First-principles data

* gas-phase dissociative ionization e⁻ + SiMe2F → SiMe2⁺ + F + 2 e⁻: PBE0-D3(BJ)//ωB97X-D3(BJ) (remark: not checked against measurements) thermodynamic threshold energy at 0 K 13.11 eV
* beta-Si3N4 in P63/m, Ge on Si's site, in its lowest form at each charge: HSE06 hybrid DFT (remark: not checked against measurements) formation energy change ΔE_form of the defect in charge state 0 for a -1.5% hydrostatic change in cell volume 100 meV, formation energy change ΔE_form of the defect in charge state 0 for a +1.5% hydrostatic change in cell volume -98 meV, strain-induced shift in formation energy under -2% in-plane biaxial strain on (001), charge state q = 0 204 meV, strain-induced shift in formation energy under +2% in-plane biaxial strain on (001), charge state q = 0 -196 meV, ΔE_form (-1% strain, uniaxial stress ∥ [100], q = 0, most stable orientation) 22 meV, ΔE_form (+1% strain, uniaxial stress ∥ [100], q = 0, most stable orientation) -33 meV
* amorphous ternary oxide containing gallium and zinc in a mole ratio of 2 to 1, O atom (neighbours Ga at 1.85 Å (which has 4 O), Ga at 1.86 Å (4 O), Ga at 1.93 Å (3 O); 3.13 Å from the defect) at an O vacancy (charge 0; the missing O was bonded to 3 Ga; nearest metals Ga at 1.4 Å, Ga at 1.6 Å, Ga at 2.3 Å, Ga at 3.4 Å and Zn at 3.4 Å): HSE06 on r²SCAN geometries (remark: such values missed their lab check; a learned potential made the glass) ¹⁷O C_Q 6.19 MHz, η (EFG) 0.19
* the reaction MoOCl4* + SiI3* → MoOCl3* + SiClI3* on Si-terminated tetragonal MoSi2(112): rev-vdW-DF2 (remark: this method missed its lab check; the surface itself rearranges; a much lower path may exist) activation energy relative to the separately adsorbed reactants 1.59 eV
* gas-phase reaction Mg(OtBu)2 + H2O → Mg(OH)(OtBu) + tBuOH: CCSD(T)//PBE0-D3(BJ) (remark: not checked against measurements) ΔH_rxn at 298 K 5.5 kJ/mol
* gaseous W(CO)3(PH3)⁺, doublet, cation of: tricarbonyl(phosphine)tungsten: ωB97X-D3(BJ) zero-point energy 1.436 eV
* amorphous Ga2O3 (a-Ga2O3), O atom (bonded to 3 Ga; 2.92 Å from the defect) at interstitial H (charge -1; as a hydroxyl; nearest metals Ga at 2.5 Å, Ga at 2.5 Å, Ga at 2.6 Å, Ga at 2.7 Å and Ga at 2.7 Å): LAK on r²SCAN geometries (remark: such values missed their lab check; a learned potential made the glass; metals trap two of the electrons, and in HSE06 such forms are almost never as stable as charge +1; includes a lasting rearrangement of the glass) ¹⁷O C_Q 5.17 MHz
* elementary step Ti(NH)Br3* → TiBr3* + NH* on TiN(100) with mixed N/Ti termination: harmonic transition-state theory on r²SCAN+rVV10//rev-vdW-DF2 (remark: the same calculation in rev-vdW-DF2 missed its lab check on barriers) log₁₀ of the forward rate constant k_f (s⁻¹) at 200 °C -15.6, log₁₀ of the forward rate constant k_f (s⁻¹) at 300 °C -10.5, log₁₀ of the forward rate constant k_f (s⁻¹) at 400 °C -6.9, lg(k_rev/s⁻¹) at 300 °C, site-normalised, unit coverages 5.5
* the aqueous cleavage of the Si-Cl bond of SiCl(OH)2-Cl by OH⁻, 3 further explicit waters, etchant at 1 mol/L, an alternative to the lowest path found, associative path: ωB97M-V/SMD//B3LYP-D4 (remark: this method missed its lab check) ΔG‡ at 25 °C (maximum rise in G from the reactants or any prior minimum) 50.3 kJ/mol
* amorphous ternary oxide containing indium and zinc in a mole ratio of 1 to 2, Zn atom (bonded to 5 O; 2.87 Å from the defect) at an O vacancy holding one H (charge +1; as H on metal; the missing O was bonded to 4 In; nearest metals In at 1.9 Å, In at 2.2 Å, In at 2.5 Å, Zn at 2.9 Å and In at 2.9 Å): r2SCAN meta-GGA (remark: not checked against measurements; a learned potential made the glass; without the cell's charged background, about 0.2 eV higher per unit of positive charge; with the core hole its sign may differ) initial-state Zn 1s core-level binding energy shift relative to the Zn average in the defect-free film -0.07 eV, ΔE_B(Zn 1s, initial state) with respect to the same site in the defect-free cell 0.06 eV
* TaN (tantalum mononitride) in P-62m, O_i migration, on the way O takes a site of N and pushes that atom out, at the highest saddle for diffusion in three dimensions, O next to 4 Ta and 2 N, host N displaced off the lattice sites: r2SCAN meta-GGA QTAIM atomic charge q(O) -1.27 e, V_Bader(O) 8.9 Å^3
* step in which adsorbed CH3 and adsorbed O react to give adsorbed CH2 and adsorbed OH on Co(0001): rev-vdW-DF2 (remark: not checked against measurements) ΔE_r (each adsorbed species calculated separately) 0.41 eV